Computed values

The (0001) surface of PbSnTe2 [R-3m] (ending in half a plane of Pb over Te) was studied in r²SCAN+rVV10, where its surface energy equals 0.47 J/m^2.